Computed values

Formula & System & Theory & Remark & Result \\
\hline
interstitial H atom near the interface of Al$_2$O$_3$ with GaN(0001) & z = 2.0 Å into the a-Al$_2$O$_3$ from interface 2, GaN N face (000$\bar{1}$) against amorphous Al$_2$O$_3$, coordination 1 O (q = +1) and 2 Al (q = -1) & DFT (r2SCAN) & one site in one model; one charge is only metastable; the same calculation in HSE06 missed its lab check & thermodynamic charge-state transition energy (+1/0) from the valence band top of GaN 3.36 eV \\
N vacancy close to the Si$_3$N$_4$/GaN interface for the two polar orientations of GaN & 3.9 Å into the GaN from interface 1 (Ga-face (0001) GaN against Si$_3$N$_4$), site bonded to 4 Ga & TASK & one site in one model; a metastable level in HSE06; the same calculation in HSE06 missed its lab check & thermodynamic charge-state transition energy (+3/+2) from the valence band top of GaN 0.04 eV \\
an O vacancy near the interface of SiO2 on the polar faces of GaN & 0.7 Å into the amorphous SiO2 from interface 1, the Ga face, (0001), of GaN against SiO2, at a site bonded to 2 Ga + 1 Si & HISS & one site in one model; the same calculation in HSE06 missed its lab check & thermodynamic charge-state transition energy (+2/0) from the valence band top of GaN 2.23 eV; thermodynamic charge-state transition energy (0/-1) from the valence band top of GaN 3.87 eV \\